Calculated properties

AM05 predicts that Lu2O2HF [R3m, No. 160] has a calculated band gap of 4.0 eV.

TM predicts that Ga3BN2P2 [P3m1, No. 156] (at the lattice parameters of Al3BN2P2) has a density of states within about 0.2 eV of the Fermi level of 0.054 states/eV per atom.

HSE06 predicts that Ti2AgPtGa2 [P-6m2, No. 187] has a density of states within about 0.2 eV of the Fermi level of 0.540 states/eV per atom.

GGA-PBEsol predicts that CaLiAl [P-62m, No. 189] (remark: doubtful) has a density of states within about 0.2 eV of the Fermi level of 1.021 states/eV per atom.

HSE06 predicts that CuBi2CrO6 [C2/m] has a volume of 12 Å³ per atom.

PET-MAD-S 1.6 (machine-learned potential) gives CuGa3As2Te2 [P-4m2, No. 115] a bulk modulus of 56 GPa.

MS2 gives KNaMgTe2 [I-4m2] a calculated smallest direct gap of 2.472 eV.

PET-OMat-S (machine-learned potential) gives Mg4CdZnO6 [P-3m1, No. 164] (uniaxial strain ∥ [0001]: -1.6%) an energy relative to the unstrained cell of 2.083 meV/atom and a uniaxial stress, positive in tension of -4.040 GPa.